crystal  space group  system  functional  remark  substitutional energy [eV]
HfGa2-type Al$_{2}$Ti  -  tungsten-on-titanium substitution, 1/8 substitution  PET-MAD-S 1.6 (machine-learned potential)  -  1.11
TiAl3-type InPd$_{3}$  I4/mmm, no. 139  gold-on-indium substitution, 1/8 substitution  HSE06  doubtful  2.09
L12 Ni$_{3}$Pt  -  iridium-on-platinum substitution, 1/8 substitution  r²SCAN  doubtful: the cells may be in different spin or electronic states, so their differences needn't come from the stated change  0.42
Mo$_{3}$WSe$_{3}$Te$_{5}$  P1, no. 1  sulfur-on-tellurium substitution (site 2 of 5), 1/10 substitution  rVV10  doubtful: it relaxed to a cell whose proportions differ from the given one's by over 8%  -1.16
RuMoTaTi  F$\bar{4}$3m, no. 216  hafnium-on-molybdenum substitution, 1/8 substitution  HSE06  -  0.89
Sn$_{3}$TiS$_{8}$  P3m1, no. 156  chlorine-on-sulfur substitution (site 7 of 8), 1/24 substitution  r²SCAN+D3(BJ)  -  0.00
CuNaK$_{2}$F$_{6}$ elpasolite  -  gold-on-copper substitution, 1/4 substitution  optB88-vdW  doubtful: it includes the strain energy of another functional's geometry  2.61
AuPdSc$_{2}$  P4/mmm, no. 123  lutetium-on-scandium substitution, 1/16 substitution  PET-OMAD-S (machine-learned potential)  -  0.03
cubic double perovskite ReZnBa$_{2}$O$_{6}$  -  lanthanum-on-barium substitution, 1/8 substitution  SevenNet-0 (machine-learned potential)  -  -0.95
kesterite-type SnZnCu$_{2}$S$_{4}$  -  lutetium-on-tin substitution, 1/4 substitution  r²SCAN  -  -3.19
Cu$_{4}$Ba$_{2}$AsSb$_{3}$  C222, no. 21  lead-on-antimony substitution (4-fold site), 1/9 substitution  r²SCAN  -  0.50
MgPb4S2Se3  Cm  In substituting for Pb (site 4 of 4), 1 in 12  LDA  doubtful: it includes the strain energy of another functional's geometry  0.38
FePt2Ni  P4/mmm  Co substituting for Fe, 1 in 8  r²SCAN  -  0.56
AgScNa$_{2}$F$_{6}$  R3, no. 146  chlorine-on-fluorine substitution (4-fold site), 1/24 substitution  PBEsol  -  2.12
NiRhScSi$_{3}$  C2/m, no. 12  tin-on-silicon substitution (3-fold site), 1/24 substitution  HSE06  -  0.87
Pb$_{7}$S$_{2}$Se$_{5}$  C2/m, no. 12  bismuth-on-sulfur substitution, 1/6 substitution  rev-vdW-DF2  -  2.56
BiSb$_{5}$Te$_{9}$  P3m1, no. 156  cadmium-on-bismuth substitution, 1/4 substitution  HSE06+D3(BJ)  doubtful: it includes the strain energy of another functional's geometry  -0.11
B2 PdAl  Pm-3m  Ge substituting for Al, 1 in 16  PBEsol  -  1.39
Sn$_{2}$Pt$_{4}$LaCa  P$\bar{6}$m2, no. 187  lead-on-tin substitution, 1/8 substitution  PBEsol  -  0.89
InMg$_{5}$  C2/m, no. 12  zinc-on-magnesium substitution (site 3 of 3), 1/45 substitution  r²SCAN+D3(BJ)-ATM  -  0.13
SnHf$_{2}$Se$_{6}$  -  lead-on-tin substitution in a sheet, 1/4 substitution  r²SCAN  -  0.97
Hf$_{2}$BaO$_{5}$  C2/m, no. 12  calcium-on-barium substitution (12-fold site), 1/6 substitution  r²SCAN+SOC  doubtful: it includes the strain energy of another functional's geometry  0.55
Ag$_{2}$Pd$_{9}$Mn  P4/mmm, no. 123  iron-on-palladium substitution (site 1 of 4), 1/18 substitution  PET-OMat-S (machine-learned potential)  -  0.05
Cr  Im$\bar{3}$m, no. 229  substitutional yttrium impurity, 1/32 substitution  r²SCAN+SOC  -  3.99
Sn$_{4}$Ti$_{6}$Zr  C2/m, no. 12  aluminum-on-tin substitution (12-fold site), 1/12 substitution  PET-OMat-S (machine-learned potential)  -  0.48
tetragonal CdCu$_{2}$GeSe$_{4}$  -  magnesium-on-germanium substitution, 1/5 substitution  r²SCAN+D3(BJ)-ATM  -  -1.23
LaS2  Pnma  P substituting for S (site 2 of 3), 1 in 32  r²SCAN  -  1.08
LaNa$_{2}$KCl$_{6}$  R3, no. 146  magnesium-on-sodium substitution (site 1 of 2), 1/6 substitution  r²SCAN  -  2.06
Al$_{3}$CuNi$_{2}$  P4/mmm, no. 123  gold-on-copper substitution, 1/4 substitution  PBEsol  -  -0.05
TiNi4Cu3  Fmmm  Ta substituting for Ti, 1 in 4  LDA  doubtful: it includes the strain energy of another functional's geometry  0.47
half-Heusler TaCoSn  F-43m  Pb substituting for Sn, 1 in 8  SevenNet-0 (machine-learned potential)  -  1.24
cotunnite HfO$_{2}$  -  indium-on-hafnium substitution, 1/8 substitution  r²SCAN  doubtful  8.11